RPBE run on Ta solute at the Σ5(210)[001] STGB in bcc Mo, one solute atom per 0.89 nm² (remark: the same calculation in r2SCAN missed its lab check) finished: segregation energy from a substitutional site in bulk Mo (negative if bound) (most stable site) = -0.13 eV
DFT (r2SCAN) run on W at the coincidence boundary between Mo (110) and TiN (001), substituting on the most compressed Mo site, one solute atom per 0.84 nm², matched at 12:10 surface cells, rotated by 26.2°, TiN strained by -1.9% and -4.1% (remark: not checked against measurements; an idealized interface, with no sites tried inside the TiN) finished: segregation energy from a substitutional site in bulk Mo (negative if bound) = 0.06 eV
DFT (r2SCAN) run on Ta at the coincidence interface of Mo(110) with Ru(0001), substituting on the most compressed Mo site, one solute atom per 1.05 nm², matched at 15:16 surface cells, rotated by 24.7°, Ru strained by 3% and 0.9% (remark: not checked against measurements; an idealized interface, with no sites tried inside the Ru) finished: segregation energy from a substitutional site in bulk Mo (negative if bound) = 0.03 eV
DFT (r2SCAN) run on Mo(110)/bcc-Ta(110) (coincidence interface, interfacial solute: Al), substituting on the most compressed Mo site, one solute atom per 0.63 nm², matched at 9:8 surface cells, rotated by 19.5°, Ta strained by 1.1% and 1.1% (remark: not checked against measurements; an idealized interface, with no sites tried inside the Ta; an atom of the conductor has entered the other material) finished: segregation energy from a substitutional site in bulk Mo (negative if bound) = 0.13 eV
DFT (r2SCAN) run on Mn at the coincidence interface of Mo(110) with Si-terminated 3C-SiC(111), substituting on the most open Mo site, one solute atom per 0.84 nm², matched at 6:5 surface cells, rotated by 19.5°, SiC strained by 2.3% and 0.2% (remark: not checked against measurements; an idealized interface, with no sites tried inside the SiC) finished: segregation energy from a substitutional site in bulk Mo (negative if bound) = -0.26 eV
DFT (PBEsol) run on Ru at the Mo/α-Al2O3 coincidence phase boundary, (110) plane of Mo against the Al-terminated (0001) plane of α-Al2O3, one solute atom per 0.77 nm², matched at 11:4 surface cells, rotated by 7.1°, Al2O3 strained by 2.4% and -3.9% (remark: not checked against measurements; an idealized interface, with no sites tried inside the Al2O3; the cell's two interfaces act on each other across the thin layer) finished: segregation energy from a substitutional site in bulk Mo (negative if bound) (most stable site) = -0.84 eV
DFT (r2SCAN) run on Al at the coincidence interface of Mo(110) with N-terminated wurtzite AlN(000-1), one solute atom per 0.84 nm², matched at 6:5 surface cells, rotated by 19.5°, AlN strained by 1.4% and -0.6% (remark: not checked against measurements; an idealized interface, with no sites tried inside the AlN) finished: segregation energy from a substitutional site in bulk Mo (negative if bound) (most stable site) = -0.14 eV
DFT (r2SCAN) run on Cl segregant at the O-terminated Mo(110)/SiO2(0001) coincidence interface (SiO2 as α-quartz), substituting for Mo 0.4 Å from the interface plane, towards the SiO2, one solute atom per 1.19 nm², matched at 17:6 surface cells, rotated by 4.7°, SiO2 strained by -0.9% and -4.3% (remark: not checked against measurements; an idealized interface, with no sites tried inside the SiO2; the partner has distorted; the solute relaxes over 1 Å off that site) finished: segregation energy from a substitutional site in bulk Mo (negative if bound) = -4.37 eV
DFT (r2SCAN) run on interfacial Al in the Mo(110)/Si3N4(0001) coincidence interface (beta polymorph of Si3N4), substituting for Mo 1.2 Å from the interface plane, one solute atom per 1.05 nm², matched at 15:2 surface cells, rotated by 19.5°, Si3N4 strained by 3.6% and 1.5% (remark: not checked against measurements; an idealized interface, with no sites tried inside the Si3N4) finished: segregation energy from a substitutional site in bulk Mo (negative if bound) = -0.13 eV